crystal & symmetry & theory & result \\
\hline
tetragonal AsGe & - & r2SCAN+rVV10 & enthalpy of formation 0.06 eV atom⁻¹ \\
BiThTe & P4/nmm & r2SCAN meta-GGA & solar-weighted absorptance of a planar surface 52 %; LSPR quality factor −ε′/ε″ (λ = 633 nm) 0.00; reflectivity at 633 nm 35 %; polarization-dependent reflectance difference (633 nm) 9 points \\
α-Cd3O6Te & - & r2SCAN+rVV10 & computed Eg (direct) 1.38 eV \\
ZrSn6F16 & C2/c & r2SCAN+rVV10 & enthalpy of formation -2.78 eV atom⁻¹ \\